Computed values

We ran rev-vdW-DF2//r²SCAN+rVV10 on the removal of one surface atom as SiBr3(g) on Si(100)-p(2×2) + 8.5 Br/nm², adsorbed on the bare buckled-dimer surface (cell area 1.18 nm²) (remark: not checked against measurements; a rebuilt layer, which a real surface needn't reach; an upper bound) and found that its removal energy (at the easiest site found, with any ligands taken from the surface) is 2.28 eV.